Calculated properties

N substituting for O, with H added, near the a-Al2O3/a-InGaZnO4 interface, 2.7 Å into the a-Al2O3 from interface 1
functional: HSE06
remark: one site in one model; includes a wider rearrangement of the stack; not checked against measurements
detachment energy of hydrogen as a free atom, with the charge state staying at +1: 3.45 eV
detachment energy of hydrogen as a free atom, with the charge state staying at 0: 4.40 eV
energy released on binding a free H atom, with the Fermi level at the conduction-band minimum of amorphous InGaZnO4: 3.08 eV